Compound	Space group	System	Theory	Remark	Result
SiO2/relaxed Si0.25Ge0.75(001)	-	added F atom (bonded to 1 Ge at 1.76 Å; 0.2 Å into the amorphous SiO2 from the interface) at a Ge dangling bond (backed by two Si and one Ge) with added F (charge 0; 0.6 Å into the Si0.25Ge0.75 from the interface) in a stack	HSE06 ΔSCF	atoms' shifts narrowly missed their lab check; one small model of the interface; the alloy is an ordered stand-in	core-level F 1s binding energy (from the valence band maximum of Si0.25Ge0.75, calibrated to one measured line) 683.75 eV
gas-phase protolysis MnCp2 + HCl → MnCpCl + CpH	-	-	transition-state theory with Eckart tunneling on r²SCAN-D4//ωB97X-D3(BJ)	the same calculation in ωB97M-V missed its lab check on rates; a ground state's spin is unsure; a lower saddle may exist	log10 of the rate constant in cm³ molecule⁻¹ s⁻¹ (100 °C, high-pressure limit) -12.4; log10 of the rate constant in cm³ molecule⁻¹ s⁻¹ (200 °C, high-pressure limit) -12.5; log10 of the rate constant in cm³ molecule⁻¹ s⁻¹ (300 °C, high-pressure limit) -12.6; log10 of the rate constant in cm³ molecule⁻¹ s⁻¹ (400 °C, high-pressure limit) -12.6
amorphous In-Ga mixed oxide with a molar In-to-Ga ratio of 1:1	-	In atom (bonded to 6 O; 2.82 Å from the defect) at interstitial H (charge +1; as a hydroxyl; nearest metals In at 2.5 Å, Ga at 2.7 Å, In at 2.7 Å, In at 2.8 Å and Ga at 2.9 Å)	r2SCAN	such values missed their lab check, which had only other elements; a learned potential made the glass	quadrupole coupling C_Q of ¹¹⁵In 137 MHz; field-gradient asymmetry η 0.64
one chlorine atom introduced into the amorphous Ti35Al15N50 structure	-	one supercell, rate-limiting saddle of the lowest-barrier percolating path, Al at 2.14 Å and Ti at 2.32, 2.36 and 2.63 Å nearby, without ZPE	RPBE on rescaled r²SCAN geometries	not checked against measurements; the glass itself settled at a site, which makes this unsure; the glass itself settled at a saddle, which makes this unsure; a cell of the glass isn't fully settled; the settled glass's own saddles weren't calculated, which makes the barrier unsure; a most stable site has a host atom moved to another place, and a lower one may have been missed; one hop may have a higher saddle; an unconverged hop may be higher; for H in metallic glasses such barriers are mostly above the measured ones; a learned potential made the glass	activation energy of diffusion 3.60 eV
pristine (0001) facet of β-phase Si3N4	-	surface Si atom (bonded to 3 N, and to F of the adsorbate; 0.3 Å below the adsorbate-free surface's top heavy atom; one of 3 alike) beside the adsorbed product of the step WF5* → WF4* + F* (earlier: WF6 dissociates at its bond to F), coverage = 0.67/nm2	r²SCAN on r²SCAN+rVV10 geometries	the surface is metastable, as it has a lower form; the product may have lower forms	Bader charge of Si (ground state) 3.11 e; Bader charge of Si (with the core hole, counting its charge) 3.10 e; range of the initial-state Si 2p3/2 shifts over the like atoms (highest less lowest) 0.43 eV
GaP	F-43m	recoiling P atom, bonded to 4 Ga, 144-atom cell at 0 K, kicked along [0.75 0.4 1], 54° from pointing at a bonded neighbour, on a line that passes 1.3 Å from the P atom 3.6 Å ahead, one trajectory after a recoil of 14.3 eV	HSE06 on r²SCAN geometries	not checked against measurements	energy stored in the relaxed damage 3.70 eV
zinc-blende cadmium telluride	-	tellurium vacancy defect, net magnetization 1 μB (q = +1), 0 μB (q = 0)	r2SCAN	one charge is never the lowest (negative U); this method missed its lab check	transition level above valence band (+1/0) 0.27 eV; transition level below conduction band (+1/0) 0.90 eV
amorphous Ga-Zn mixed oxide with a molar Ga-to-Zn ratio of 5:1	-	O atom (of a hydroxyl; neighbours Ga at 1.89 Å (which has 5 O), Ga at 1.90 Å (5 O); H at 1.004 Å; 1.0 Å from the defect) at interstitial H (charge +1; as a hydroxyl; nearest metals Zn at 2.4 Å, Ga at 2.6 Å, Ga at 2.6 Å, Zn at 2.8 Å and Zn at 2.8 Å), broadened by 1 eV, energy scale aligned to the experimental peak of ZnO	LAK with a full core hole on r²SCAN geometries	such values missed their lab check; a learned potential made the glass	onset of the O K-edge absorption (where the cross-section reaches 0.25 Mb) 534.29 eV; centroid of the O K-edge absorption (over 528 to 548 eV) 540.17 eV; peak energy of the O K-edge absorption (1st of 3 peaks) 536.2 eV; peak energy of the O K-edge absorption (2nd of 3 peaks) 539.5 eV; peak energy of the O K-edge absorption (3rd of 3 peaks) 542.5 eV
normal Zr-O bond at the orthorhombic Hf0.5Zr0.5O2(100)/amorphous SiO2 interface	-	0.6 Å into the orthorhombic Hf0.5Zr0.5O2 from interface 1, total charge 0, reaction: Zr-O + H2O → Zr-OH + H-O	RPBE	one path at one site in one model; not checked against measurements	energy of the initial state relative to the neutral site alone and H2O in the gas 1.07 eV; energy of the final state relative to the neutral site alone and H2O in the gas 0.75 eV
α-cristobalite SiO2(101) surface with 4.9 single silanol groups per nm²	-	Cl atom (in AlCl; bonded to Al) of the adsorbed product of the step O-H* + O-AlCl2* → (O)2AlCl* + HCl (earlier: AlCl3 monomer binds at O-H and loses Cl as HCl), coverage = 0.61/nm2	HSE06 ΔSCF on r²SCAN+rVV10 geometries	not checked against measurements; the product may have lower forms	core-level Cl 2p3/2 binding-energy shift (relative to Cl bonded to Al in gaseous AlCl3) -1.48 eV
hydroxylated monoclinic ZrO2(-111), with 4.5 bridging OH per nm²	-	surface Zr atom (bonded to 6 O, and to S of the adsorbate; 1.6 Å below the adsorbate-free surface's top heavy atom) beside intact adsorbed HexSH, coverage 0.75 per nm²	PBEsol ΔSCF on r²SCAN+rVV10 geometries	its lab check passed, but had no case like this; at best metastable, as a reacted form is lower; less sure for a transition metal in a compound	core-level Zr 3d5/2 binding-energy shift (relative to the substrate's own line) -0.27 eV
HfO2 in the tetragonal P42/nmc structure with Pr replacing 18.8% of the cations, charge-balanced by vacancies on 4.69% of the O sites	-	fully relaxed, single Hf26Pr6O61 SQS	HSE06	not checked against measurements; the tetragonal cell is distorted, and is tetragonal only on average; nearer to cubic than to tetragonal; 4f levels left out	theoretical band gap (counting any defect levels) 5.61 eV
MoOCl4 at Si-terminated MoSi2(112) (tetragonal polymorph) precovered by 6.5 CH3 per nm²	-	simulation cell of 1.24 nm² in the surface plane	RPBE//rev-vdW-DF2	the same calculation in rev-vdW-DF2 missed its lab check on clean surfaces; the surface itself rearranges; the layer rearranges into a higher form than its reference, and a lower one may exist; an adsorbed state may be short-lived; it may split as it lands; the layer has a lower arrangement that the search missed; may include a further rebuilding of the surface	change in adsorption energy from the clean surface (positive if weaker) 3.21 eV
amorphous phase of Sc2O3	-	one triplet O2 molecule	transition-state theory on PBE0-D3(BJ) on r²SCAN+rVV10 geometries	not checked against measurements; a learned potential made the glass; the search can miss sites where the gas takes an electron or reacts; for the intact gas, which may also react with the glass; may be too low, as a cell with no path isn't counted; uncertain by an order of magnitude or more; a real film may be far more permeable; in some cells what the saddle joins is unconfirmed, or the gas is partly an ion, which semilocal DFT favours, or some of the gas's spin passes to the glass, or a lower path may be missing, or the top is approximate, as no saddle converged, or one of the path's saddles is unconfirmed, so the barrier may be too low	log10 of the permeability in mol/(m s Pa) (dilute gas, 25 °C, median over 4 cells) -92.3; log10 of the permeability in mol/(m s Pa) (dilute gas, 200 °C, median over 4 cells) -64.2; log10 of the permeability in mol/(m s Pa) (dilute gas, 400 °C, median over 4 cells) -49.8
In diffusion along the Σ7 (21-30)[0001] symmetric tilt grain boundary in hcp Ru	-	-	PBEsol	the same calculation in r2SCAN missed its lab check	migration barrier of the pair of substitutional In and a vacancy on Ru sites (along [0001]) 2.74 eV; migration barrier of the In interstitial or interstitialcy (along [0001]) 3.46 eV
amorphous oxide with a metal composition of In:Ga:Zn = 2:1:2	-	11 non-hydroxyl O atoms (those within 4 Å of the defect) at interstitial H (charge -1; as a hydroxyl; nearest metals Zn at 2.4 Å, Zn at 2.5 Å, In at 2.7 Å, In at 2.9 Å and In at 3.0 Å)	r2SCAN	not checked against measurements; a learned potential made the glass; it may ionize in a larger cell; metals trap two of the electrons, and in HSE06 such forms are almost never as stable as charge +1; includes a lasting rearrangement of the glass; without the cell's charged background, about 0.2 eV higher per unit of positive charge	mean initial-state O 1s binding-energy shift (relative to the same atoms without the defect) -0.08 eV
HBr on the bare InAs(110) surface	-	coverage 0.64 × 10¹⁴ cm⁻², molecular state	RPBE-D3//r²SCAN+rVV10	the same calculation in r2SCAN+rVV10 missed its lab check; at best metastable, as a reacted form is lower in r2SCAN+rVV10	adsorption energy (negative if bound) -0.30 eV
Rh(acac)(cod) adsorbed on Rh(211) precovered with 5.6 Al per nm²	-	1.78 nm² cell, acac: acetylacetonate, cod: 1,5-cyclooctadiene	r²SCAN+rVV10//rev-vdW-DF2	the same calculation in rev-vdW-DF2 missed its lab check on clean surfaces; it may split as it lands; the slab's lower magnetic state isn't used	adsorption energy (negative if bound) -3.76 eV
bare monoclinic HfO2(-111)	-	surface Hf atom (bonded to 6 O, and to F of the adsorbate; 1.3 Å below the adsorbate-free surface's top heavy atom; one of 2 alike) beside intact adsorbed BF3, coverage 0.76 per nm²	PBEsol ΔSCF on r²SCAN+rVV10 geometries	its lab check passed, but had no case like this; less sure for a transition metal in a compound	core-level Hf 4f7/2 binding-energy shift (relative to the substrate's own line) 0.23 eV
single Mg interstitial in H-free a-SiOC containing 9% C	-	+2 charge state, Fermi level at the middle of the gap, averaged over supercells using the most stable site in each	r2SCAN	not checked against measurements; the glass is a bond-switching model	solution energy (against bulk Mg) 0.00 eV; solution energy (against a free Mg atom) -1.71 eV
wurtzite GaN	P63mc	Mo on Ga's site, charge +2, spin 1/2, about Cs symmetry, nucleus: Mo with 4 N at 1.90 to 1.93 Å, part of the defect and with the most spin	r²SCAN on HSE06 geometries	-	net spin on the atom (in its Voronoi cell) 0.740 electrons
diamond cubic silicon	#227	complex formed by the carbon interstitial and substitutional aluminum, net magnetization 1 μB (q = 0), 0 μB (q = -1), metastable geometry for q = 0	HSE06	such values missed their lab check	relaxation energy (charge 0, from the geometry of charge -1) 0.10 eV; Huang Rhys factor (charge 0, from the geometry of charge -1) 3.3; effective phonon energy (charge 0, along the 0/-1 configuration coordinate) 31 meV; relaxation energy (charge -1, from the geometry of charge 0) 0.10 eV; Huang Rhys factor (charge -1, from the geometry of charge 0) 3.3; effective phonon energy (charge -1, along the 0/-1 configuration coordinate) 32 meV
the aqueous equilibrium [Bi(CH3N5)(OH)(H2O)5]²⁺ ⇌ [Bi(CH3N5)(OH)2(H2O)3]⁺ + H2O + H⁺	-	ligand, in any protonation state: 5-aminotetrazolate	ωB97M-V/SMD//B3LYP-D4 with no outer waters and a literature proton hydration energy	this method missed its lab check; the method's mean absolute error on like measurements is 4.1 log units	pKa at 25 °C -0.6; standard Gibbs energy of reaction at 25 °C -3.5 kJ/mol
w-aluminum nitride	-	carbon-for-aluminum substitution, neutral defect with 1 unpaired electron, carbon relaxed off-center	PBEsol (partly with r²SCAN force constants) + T-matrix	not checked against measurements; leaves out scattering by the defect's spin or reorientation	lowest resonant phonon-scattering frequency (sharp or broad, from the scattering phase shifts) 6.2 THz